Simulation summary

| Formula | Symmetry | System | Functional | Remark | Result |
|---|---|---|---|---|---|
| MgYPt4Al2 | - | (11-20) film, about 9 Å thick, orientation given in the ordered crystal's axes, with cadmium in place of the outermost magnesium | HISS | - | density of states within about 0.2 eV of the Fermi energy 0.335 states/eV per atom |
| 2H-gold (11-20) | - | film thickness 7.2 Å | DFT-r2SCAN | doubtful | density of states within about 0.2 eV of the Fermi energy 0.264 states/eV per atom |
| CsRbO2Cl (010) | Cm | film thickness 9.7 Å | r2SCAN+D3(BJ) | - | density of states within about 0.2 eV of the Fermi energy 1.335 states/eV per atom |
| IrPt | P4/nmm | (100) surface, 5.5 Å film | DFT-r2SCAN | - | density of states within about 0.2 eV of the Fermi energy 1.038 states/eV per atom |
| Hf2CrN3 | I4/mmm | (001) surface, 19.7 Å film | MS-B86bl | - | density of states within about 0.2 eV of the Fermi energy 0.314 states/eV per atom; spin polarization near the Fermi level 12.50 %; largest on-site spin moment 2.885 μ_B |
| HfTi2Se | Cmcm | - | HISS | - | density of states within about 0.2 eV of the Fermi energy 0.333 states/eV per atom |
| Mo4GaGeC2 | P-6m2 | - | HISS | - | density of states within about 0.2 eV of the Fermi energy 0.393 states/eV per atom |
| Hf3Zr2C2N3 | I4mm | - | SOGGA | - | density of states within about 0.2 eV of the Fermi energy 0.247 states/eV per atom |
| ZrIrAs | P-6m2 | (11-20) surface, 10.8 Å film | DFT-PBEsol | - | density of states within about 0.2 eV of the Fermi energy 0.476 states/eV per atom |
| Sc2Cu2Sn (110) | Cmmm | film thickness 3.9 Å | DFT-PBEsol | doubtful | density of states within about 0.2 eV of the Fermi energy 1.103 states/eV per atom |
| YCuBi2 (101) | P4/nmm | film thickness 8.1 Å | DFT-PBEsol | - | density of states within about 0.2 eV of the Fermi energy 0.315 states/eV per atom |
| TiCoGe (100) | Pnma | film thickness 12.3 Å | DFT-PBEsol | - | density of states within about 0.2 eV of the Fermi energy 0.682 states/eV per atom |
| HfNb2Ga2 | P4/mbm | - | DFT-PBEsol | - | density of states within about 0.2 eV of the Fermi energy 0.632 states/eV per atom; isotropic shear modulus μ (Hill approximation) 106.3 GPa; Young's modulus E in the Hill approximation 262.1 GPa; elastic constant C11 304.9 GPa; elastic constant C12 79.82 GPa; elastic constant C13 110.7 GPa |
| Pd4Te (110) | P-421c | film thickness 15.2 Å | vdW-DF3-opt1 | - | density of states within about 0.2 eV of the Fermi energy 0.792 states/eV per atom |
| NbRh2Al | P4/mmm | (110) surface, 4.1 Å film | DFT-HSE06 | - | density of states within about 0.2 eV of the Fermi energy 0.744 states/eV per atom |
| SrCa2Zn3 (110) | P4/mmm | film thickness 7.8 Å | DFT-HSE06 | - | density of states within about 0.2 eV of the Fermi energy 0.679 states/eV per atom |
| HfZr2CN2 (110) | I4/mmm | film thickness 11.4 Å | DFT (LDA) | - | density of states within about 0.2 eV of the Fermi energy 0.275 states/eV per atom |
| CaLaPd2As2 (11-20) | P-3m1 | film thickness 6.4 Å | DFT-HSE06 | - | density of states within about 0.2 eV of the Fermi energy 0.566 states/eV per atom |
| In3Sb2 (10-10) | P-3m1 | film thickness 8.5 Å | DFT-r2SCAN | - | density of states within about 0.2 eV of the Fermi energy 0.384 states/eV per atom |
| NiAgIn2 | Imm2 | (100) surface, 8.8 Å film | DFT-PBEsol | - | density of states within about 0.2 eV of the Fermi energy 0.458 states/eV per atom |
| Ta3Ga2N (001) | P4132 | film thickness 7.0 Å | HSE03 | - | density of states within about 0.2 eV of the Fermi energy 0.398 states/eV per atom |
| Sc5SbTe4 | I4/m | - | DFT-HSE06 | - | density of states within about 0.2 eV of the Fermi energy 0.539 states/eV per atom |
| MnCoGe (10-10) | P-62m | film thickness 5.3 Å | DFT-r2SCAN | - | density of states within about 0.2 eV of the Fermi energy 0.272 states/eV per atom; spin polarization near the Fermi level 32.50 %; largest on-site spin moment 3.942 μ_B |
| VNi (110) | P4/mmm | film thickness 7.0 Å | DFT (LDA) | - | density of states within about 0.2 eV of the Fermi energy 1.567 states/eV per atom |
| Ag4CuAl3 (110) | P2/m | film thickness 4.9 Å | HSEsol | - | density of states within about 0.2 eV of the Fermi energy 0.273 states/eV per atom |
| CrPd4 (110) | I4/m | film thickness 8.6 Å | DFT-PBEsol | not the ground state | density of states within about 0.2 eV of the Fermi energy 1.223 states/eV per atom; spin polarization near the Fermi level 61.47 %; largest on-site spin moment 2.880 μ_B |
| TaNb2C3 (100) | P4/nmm | film thickness 9.4 Å | optB88-vdW | - | density of states within about 0.2 eV of the Fermi energy 0.373 states/eV per atom |
| Ta2CrS6 | C2/m | sheet, 2-layer-thick film | DFT-r2SCAN | - | density of states within about 0.2 eV of the Fermi energy 0.266 states/eV per atom; spin polarization near the Fermi level -48.04 %; largest on-site spin moment 2.654 μ_B |
| ScPt2Zn (100) | I-4m2 | film thickness 5.7 Å | DFT (LDA) | - | density of states within about 0.2 eV of the Fermi energy 0.701 states/eV per atom |
| La3Cu | P4/mmm | (110) surface, 10.3 Å film | DFT-HSE06 | - | density of states within about 0.2 eV of the Fermi energy 0.987 states/eV per atom |
| Ta4RhCo (101) | P4/mcc | film thickness 7.8 Å | optPBE-vdW | - | density of states within about 0.2 eV of the Fermi energy 1.077 states/eV per atom |
| YPt2Cu (100) | I4/mmm | film thickness 10.2 Å | MS-PBEl | doubtful | density of states within about 0.2 eV of the Fermi energy 0.482 states/eV per atom |